First-principles data

At the PBEsol level, Ag1 Au2 Cu2 Zn2 [C2/m, no. 12] shows a volume per atom of 14.3 Å^3/atom.